Simulation summary

- Mn-Co-Ga compound Mn₄CoGa₃ in #229: DFT-r2SCAN mean atomic volume 13.8 Å3/atom
- Sc₂SiTe₅ in #10: r2SCAN+rVV10 net magnetization 0.00 Bohr magnetons per atom